Cu diffusion along the Σ9 (221)[1-10] STGB in fcc Rh by RPBE (remark: the same calculation in r2SCAN missed its lab check) -> activation energy including any defect formation (along [1-10]) 1.77 eV, activation energy including any defect formation (along [11-4]) 1.96 eV, activation energy in the easiest direction minus the bulk's -1.44 eV, activation energy in the easiest direction minus the bulk's, plus the segregation energy -1.55 eV